{"compound": "hexagonal HfTiB4 (hafnium titanium boride)", "space_group": "P6/mmm, #191", "method": "r²SCAN", "ρλ figure of merit for c-axis transport [10⁻¹⁶ Ω m²]": 29.47}